[PET-OMat-S (machine-learned potential)] Y6NiI10 in P-1, +1.5% uniaxial strain along [001]: energy relative to the unstrained cell = 0.787 meV/atom, uniaxial stress, positive in tension = 0.408 GPa